Calculated properties

With r2SCAN+rVV10, we obtain for Bi₂Se₃O₁₀(110)/CaAl₄O₇(111̄) a work of separation per unit area of 0.94 J/m² and an interfacial dipole energy of -1.23 eV. With r2SCAN+rVV10, we obtain for P-62m Pd2Si(10-10) on I41/amd YSi2(103) a work of separation per unit area of 2.35 J/m², a smallest cross-interface atomic separation of 2.28 Å and a contact potential difference V_CPD of 0.47 eV. Calculations on a film of NiAl(110) on LaScO₃(010) with r2SCAN+rVV10 (remark: this method failed a lab check: a work of adhesion's change between two substrates) yield an interface separation energy of 1.45 J/m², an effective work of adhesion min(W_sep, 2γ_metal) of 1.45 J/m² and a Young's contact angle of 104 deg. With r2SCAN+rVV10, we obtain for La₂Sn₂O₇(100)/CaMoO₄(001) a work of separation per unit area of 1.15 J/m², a smallest cross-interface atomic separation of 2.27 Å and an interfacial dipole energy of -0.33 eV. Calculations on MoN(101̄0)/tetragonal YSi₂(001) with r2SCAN+rVV10 (remark: the work of separation and contact potential missed their lab checks) yield a work of separation per unit area of 2.57 J/m² and a contact potential difference V_CPD of 0.34 eV. Calculations on I-42d MgGeP2(101) on I-42d AgAlSe2(101), fit 4 with r2SCAN+rVV10 yield a work of separation per unit interface area of 0.76 J/m² and a dipole at the interface of -0.54 eV. Calculations on F-43m GaAs(100) on F-43m GaP(100), fit 2 with r2SCAN+rVV10 yield a work of separation per unit interface area of 2.52 J/m² and a dipole at the interface of -0.12 eV. With r2SCAN+rVV10, we obtain for Cu₃VS₄(100)/K₃OI(100) a work of separation per unit area of 1.09 J/m² and an interfacial dipole energy of 2.53 eV. With r2SCAN+rVV10, we obtain for Pd₂₀Te₇(112̄0)/Lu₂Si₂O₇(110) (remark: this method failed a lab check: work of separation) a work of separation per unit area of 0.59 J/m². With r2SCAN+rVV10, we obtain for Ni₃S₂(101̄1)/KMgH₃(100) (remark: this method failed a lab check: work of separation) a work of separation per unit area of 1.15 J/m². With r2SCAN+rVV10, we obtain for LiOH(001)/Cu₃TaS₄(100) a work of separation per unit area of 0.32 J/m² and an interfacial dipole energy of -2.84 eV. With r2SCAN+rVV10, we obtain for a film of Pt(111) on AlPO₄(101̄2) (remark: this method failed a lab check: a work of adhesion's change between two substrates) an interface separation energy of 0.73 J/m², an effective work of adhesion min(W_sep, 2γ_metal) of 0.73 J/m² and a Young's contact angle of 131 deg. With r2SCAN+rVV10, we obtain for NbAs(001)/CuBSe₂(110) (remark: this method failed a lab check: work of separation) a work of separation per unit area of 0.53 J/m². Calculations on SrAg₅(0001)/trigonal GeO₂(101̄0) with r2SCAN+rVV10 (remark: this method failed a lab check: work of separation) yield a work of separation per unit area of 1.95 J/m². When Sn on SiO2 is measured, the work of adhesion is 0.198 J/m² (1423 K, liquid metal, in high vacuum, sessile drop). Calculations on a film of Sn(100) on α-cristobalite-type SiO₂(111) with r2SCAN+rVV10 (remark: this method failed a lab check: a work of adhesion's change between two substrates) yield an interface separation energy of 0.17 J/m² and an effective work of adhesion min(W_sep, 2γ_metal) of 0.17 J/m². With r2SCAN+rVV10, we obtain for P63/m Nb3S4(11-20) on I41md NbP(001) (remark: the work of separation and contact potential missed their lab checks) a work of separation per unit area of 0.96 J/m² and a contact potential difference V_CPD of 0.17 eV.